Calculated properties

1. gaseous Mo(C2H4), name: (ethylene)molybdenum: ωB97M-V//ωB97X-D3(BJ) (remark: not checked against measurements; a ground state's spin is unsure; spin-contaminated) adiabatic electron affinity (AEA) 0.55 eV, VDE of the anion 0.54 eV
2. La3Sn7 (Cmmm), r2SCAN structure, axes a < c < b: DFT (PBEsol) Sharvin conductance per unit area through the (001) plane 0.314 ×10¹⁵ S/m², Sharvin conductance per unit area through the (100) plane 0.358 ×10¹⁵ S/m², Sharvin conductance per unit area through the (010) plane 0.251 ×10¹⁵ S/m², Sharvin conductance per unit area through the (110) plane 0.357 ×10¹⁵ S/m², Sharvin conductance per unit area through the (101) plane 0.331 ×10¹⁵ S/m², Sharvin conductance per unit area through the (011) plane 0.315 ×10¹⁵ S/m²
3. amorphous InGaZnO4 with a low mass density of 4.75 g cm⁻³, O atom (of a hydroxyl; neighbours Ga at 1.81 Å (which has 4 O), Zn at 1.96 Å (4 O); H at 1.034 Å; 1.03 Å from the defect) at interstitial H (charge +1; as a hydroxyl; nearest metals Ga at 2.2 Å, Zn at 2.3 Å, Zn at 2.4 Å, In at 3.1 Å and Ga at 3.1 Å), 1 eV broadening, energy scale calibrated to ZnO's measured peak: r²SCAN with a full core hole (remark: not checked against measurements; a learned potential made the glass; includes a lasting rearrangement of the glass) oxygen K-edge photoabsorption cross section at peak 1 of 3 0.98 Mb, O K-edge absorption cross section at the 2nd of 3 peaks 1.01 Mb, O K-edge absorption cross section at the 3rd of 3 peaks 1.13 Mb
4. CoCp2 adsorbed on Si(100)-(2×1), with one Cl on each dimer atom, coverage 0.85 per nm², intact: r²SCAN+rVV10 (remark: the gap nearly closes, so it's sensitive to the cell and method) minimum non-bonding separation of adsorbate H from surface Cl 2.83 Å, largest change in cobalt-carbon bond length on adsorption -0.062 Å, largest change in C–C bond distance upon adsorption 0.012 Å
5. SiOCH model surface of methylated a-SiO2 (2.8 Si-CH3/nm², 1.4 OH/nm²), 1,2-ethanedithiol adsorbed, 1.45 nm² cell: ωB97M-V//r²SCAN+rVV10 (remark: not checked against measurements; one patch of a glass that a learned potential made; the slab may have a lower form) molecular ΔE_ads (negative for binding) -0.82 eV
6. Si3H8* dissociation to SiH3SiH2* + SiH3* on Si-terminated MoSi2(112) (tetragonal phase): rev-vdW-DF2 (remark: not checked against measurements) reaction energy relative to isolated adsorbed species, without coadsorbate interactions -1.31 eV
7. Ru(0001)-(2×2) with 0.25 ML of O in hcp sites, O atom (bonded to C, and to Ru of the surface; one of 2 alike) of intact adsorbed CoCp(CO)2, coverage 0.99 per nm²: RPBE ΔSCF on r²SCAN+rVV10 geometries (remark: not checked against measurements) core-level O 1s binding-energy shift (relative to O bonded to C in gaseous CoCp(CO)2, after adding the adsorbate-free surface's work function) -2.85 eV
8. MeOH adsorbed on amorphous HfO2 with 6.7 OH per nm², coverage 0.84 per nm², intact: rev-vdW-DF2//r²SCAN+rVV10 (remark: not checked against measurements; one small patch, and a learned potential made the glass) electronic adsorption energy ΔE_ads, exothermic negative -0.99 eV
9. amorphous Ga-Zn oxide (Ga:Zn = 2:1), Ga atom (neighbours O at 1.82, 1.88 and 1.94 Å; nearest metal Ga at 2.98 Å; 1.71 Å from the defect) with the most spin in its sphere at an O vacancy holding one H (charge 0; as H on metal; the missing O was bonded to 3 Ga; nearest metals Ga at 1.7 Å, Ga at 1.7 Å, Ga at 2.0 Å, Ga at 3.3 Å and Zn at 3.4 Å): LAK on r²SCAN geometries (remark: a learned potential made the glass; this form is never the stable one in HSE06) s-projected atomic spin population (PAW sphere) 0.161 electrons, np↑ − np↓ within the atomic PAW sphere 0.120 electrons, nd↑ − nd↓ in the atom's PAW sphere 0.000 electrons
10. CHCHC* → CHC* + CH* on Rh(111) precovered with 4.0 N atoms/nm², 1.01 nm² cell: RPBE//rev-vdW-DF2 transition-state energy relative to the adsorbed reactant 1.25 eV, reverse activation barrier from the separately adsorbed products 0.97 eV, ETS(covered) − ETS(clean), both relative to the gas phase 0.41 eV
11. Si–O bond scission in aqueous Si(OSiH3)(OH)2-OSiH3, a molecular model of SiO2, by H2O with the aid of HF, 3 further explicit waters, etchant at 1 mol/L, associative path: PBE0-D3(BJ)/SMD//B3LYP-D4 (remark: this method missed its lab check) relative Gibbs energy of the pre-reactive complex (25 °C, separated reactants as zero) 17.2 kJ mol⁻¹, ΔG_TS1 relative to the sum of the isolated reactants (Si–O bond making, T = 25 °C) 68.9 kJ mol⁻¹, Gibbs free energy at 25 °C of adduct intermediate Int1 referenced to the infinitely separated reactants 64.7 kJ mol⁻¹, ΔG(separated reactants → TS2) at 25 °C with 3 H transfers in TS2 87.1 kJ mol⁻¹, ΔG(separated reactants → adduct Int2) at 25 °C 89.5 kJ mol⁻¹, relative free energy ΔG of the adduct INT3 at 25 °C with the separated reactants as reference 88.7 kJ mol⁻¹
12. hydrogenated amorphous silicon carbide (SiC:H) with 42% H (modelled as Si40C44H60), reaction Si-C + H2O → Si-OH + H-C of one molecule with one Si-C bond, at one 1.91 Å bond picked for a low product, with the attacked Si bonded to 1 H and 3 C, and the leaving C to 1 H and 3 Si at angles of 101°, 103° and 131° to the bond, at the transition state: r²SCAN+rVV10 (remark: the glass is a bond-switching model) imaginary normal-mode frequency with the remainder of the glass matrix immobilized 276 cm-1, internuclear distance r between the attacked silicon and the leaving carbon 2.66 Å, Si···O separation of the attacked centre and the guest molecule's O 1.92 Å, d(O_molecule–H_transferred) 1.02 Å, distance between the leaving-group carbon and the transferring hydrogen 1.79 Å
13. regular Si-Si bond with added S near the interface of nitrided SiO2 on Si(001), 1.2 Å into the Si from interface 1: hybrid DFT (HSE06) (remark: one site in one model; not checked against measurements) dissociation energy for release of a free S atom, defect charge q = 0 in both initial and final states 3.20 eV, dissociation energy to release a free S atom with the Fermi level at the VBM of Si (positive if bound) 3.20 eV, binding energy Eb with respect to a free S atom (EF at Si mid-gap, Eb > 0 if bound) 3.20 eV, binding energy relative to an isolated S atom with the Fermi level at the Si conduction band minimum (positive = bound) 3.20 eV
14. amorphous In-Ga-Zn-O (In:Ga:Zn = 1:1:2), Zn atom (bonded to 5 O; 3.59 Å from the defect) at an O vacancy (charge +2; the missing O was bonded to 2 In and 2 Zn; nearest metals Zn at 2.0 Å, In at 2.4 Å, In at 2.4 Å, Zn at 3.0 Å and Ga at 3.4 Å): DFT (r2SCAN) (remark: not checked against measurements; a learned potential made the glass; includes a lasting rearrangement of the glass; without the cell's charged background, about 0.2 eV higher per unit of positive charge; with the core hole its sign may differ) initial-state Zn 1s core-level binding energy shift relative to the Zn average in the defect-free film 0.27 eV, initial-state Zn 1s core-level binding energy shift relative to the same atom in the defect-free structure 0.10 eV
15. amorphous InZnO_x (In/Zn = 1/3), Zn atom (bonded to 4 O; 3.00 Å from the defect) at an O vacancy holding one H (charge +1; as H on metal; the missing O was bonded to 2 In and 2 Zn; nearest metals Zn at 1.8 Å, In at 2.2 Å, In at 2.4 Å, Zn at 2.6 Å and Zn at 3.0 Å): HSE06 on r²SCAN geometries (remark: such values missed their lab check; a learned potential made the glass) electric quadrupole interaction constant C_Q(⁶⁷Zn) 23.5 MHz
16. HfZrO4 (Pc), vacancy of Hf, polar orthorhombic phase, Hf and Zr in alternate (001) planes, charge -1, spin 1/2, about C1 symmetry, nucleus: Hf with 7 O at 2.08 to 2.29 Å, 2.98 Å from the atom with the most spin: DD-PBE0 on HSE06 geometries (remark: the state is in doubt; the isotropic part lacks core polarization) ¹⁷⁷Hf Fermi contact hyperfine interaction 25.9 MHz, dipolar ¹⁷⁷Hf hyperfine coupling constant T (A∥ = a_iso + 2T) 3.82 MHz
17. gaseous GeMe3(OSiMe3)⁺, doublet, cation of: trimethyl(trimethylsiloxy)germane: ωB97X-D3(BJ) charge on the Ge atom from Hirshfeld population analysis (HPA) 0.51 e, q_Hirshfeld per Me ligand -0.03 e, Hirshfeld charge on the trimethylsiloxo ligand 0.56 e, Hirshfeld spin population on the Ge atom 0.00, Hirshfeld fragment spin population per methyl ligand 0, Hirshfeld spin population on the trimethylsiloxo ligand 0.99
18. 4H-SiC (P63mc), P on C's site next to a vacancy of C, 4H polytype, charge 0, spin 1/2, on the hexagonal site of C and the quasi-cubic site of C, about Cs symmetry, nucleus: P with 4 Si at 2.14 to 2.26 Å, part of the defect, 3.4 Å from the atom with the most spin: DD-PBE0 on HSE06 geometries (remark: this charge is never the stable one) Voronoi atomic spin population ρ 0.007 electrons
19. gas-phase reaction PH3 → PH2 + H: optB88-vdW//PBE0-D3(BJ) ΔHr(T = 298 K) 341.1 kJ mol⁻¹
20. *BBr3 → *BBr2 + *Br over Mo(111): optB88-vdW//rev-vdW-DF2 (remark: the same calculation in rev-vdW-DF2 missed its lab check; a reactant or product has no intact minimum) transition-state energy relative to the adsorbed reactant 0.00 eV, transition-state energy relative to the gas-phase reactant -3.09 eV
21. cassiterite (tin(IV) oxide), Pt substitutional on Sn (Pt_Sn), charge 0, atom: O with 1 Pt at 2.03 Å and 2 Sn at 2.07 Å, 2.0 Å from the defect: HSE06 ΔSCF on r²SCAN geometries (remark: such values missed their lab check) O 1s BE shift vs. pristine crystal 0.10 eV
22. amorphous In-Ga-Zn-O (In:Ga:Zn = 1:3:6), Ga atom (neighbours O at 1.82, 1.82, 1.86 and 1.90 Å; nearest metal Zn at 2.93 Å; 6.77 Å from the defect) at an O vacancy holding one H (charge 0; as H on metal; the missing O was bonded to 2 In, 1 Ga and 1 Zn; nearest metals In at 1.9 Å, Zn at 2.0 Å, Ga at 2.6 Å, In at 2.6 Å and Zn at 3.0 Å): HSE06 on r²SCAN geometries (remark: a learned potential made the glass; this form is never the stable one in HSE06) s-projected atomic spin population (PAW sphere) 0.002 electrons, np↑ − np↓ within the atomic PAW sphere 0.002 electrons, nd↑ − nd↓ in the atom's PAW sphere 0.000 electrons
23. a-Si3N4 (4.3 F nm⁻², 4.3 NH nm⁻²), etch step (*N)SiF3 + FNO(g) → *N(NO) + SiF4(g) (FNO breaking the last Si-N back bond; once the site has reacted with 2 HF), at the Si that starts bonded to F at 1.57, F at 1.58, F at 1.58 and N at 1.67 Å, whose 1.67 Å bond breaks, 1.16 nm² cell: transition-state theory on HSE06-D3(BJ)//r²SCAN+rVV10 (remark: r2SCAN+rVV10 missed its lab check on barriers; a lower path may exist; its edge-sharing tetrahedra may be unusually reactive; one patch of a glass that a learned potential made; one site of one small amorphous model; the surface is metastable, as it has a lower form) log10 of the reaction rate per free site in s⁻¹ from the gas phase at 1 Torr and 25 °C -4.8, log10 of the reaction rate per free site in s⁻¹ from the gas phase at 1 Torr and 250 °C -2.5, log10 of the reaction rate per free site in s⁻¹ from the gas phase at 1 Torr and 600 °C -1.0, log10 k (k in s⁻¹, reaction from the adsorbed state, 25 °C) 1.9, log10 k (k in s⁻¹, reaction from the adsorbed state, 250 °C) 5.9, log10 k (k in s⁻¹, reaction from the adsorbed state, 600 °C) 8.1
24. SiH3Cl on bare NiSi(010), Miller indices referred to the Pnma cell with b as the short axis, coverage 0.89 per nm², intact: r²SCAN+rVV10 (remark: partly dissociated, with a bond stretched by over 18%; the thin slab distorts; the surface is metastable, as it has a lower form; at best metastable, as a reacted form is lower in r2SCAN+rVV10) net charge of the adsorbed species by Bader partitioning -0.90 e, adsorption-induced work function change 0.07 eV